Within PBEsol (partly with r2SCAN force constants) + T-matrix and Boltzmann transport, a substitutional In impurity at the Si site in 3C-SiC (-1 charge state, 1 × 10²⁰ defects per cm³, excluding phonon scattering by free carriers) (remark: the same calculation in r2SCAN missed its lab check on dopants that give free carriers; the defect's scattering is probably a little low; from a small supercell, whose images affect the defect strongly) is found to have a mean phonon scattering rate at 2 THz due solely to defect-induced IFC changes of 0.030 ns⁻¹, a mean phonon scattering rate at 3 THz due solely to defect-induced IFC changes of 0.18 ns⁻¹, a mean phonon scattering rate at 4 THz due solely to defect-induced IFC changes of 0.86 ns⁻¹, a mean phonon scattering rate at 6 THz due solely to defect-induced IFC changes of 16 ns⁻¹, a mean phonon scattering rate at 8 THz due solely to defect-induced IFC changes of 84 ns⁻¹ and a mean phonon scattering rate at 12 THz due solely to defect-induced IFC changes of 33 ns⁻¹.